Computed values

Within PBEsol, Ca2LaAuSe4 [Cmmm] is found to have a mean electron effective mass of 0.22 electron masses.